Computed values

Task: estimate the PBEsol result for the band of the O-H stretch of OH bonded to Si (2 modes per cell) at the reacting site after the step Hf-O-H* + HfCl4 → Hf-O-HfCl3* + HCl (earlier: HfCl4 binds at O-H and loses Cl as HCl, then H2O replaces the grafted group's Cl with OH, releasing HCl (three times)) on OH-terminated α-cristobalite SiO<sub>2</sub>(101) with 4.9 single Si-OH groups per nm² (cell area 1.6 nm²) (remark: not checked against measurements; the product may have lower forms).
Answer: infrared intensity (per cell, field normal to the surface) 14 km/mol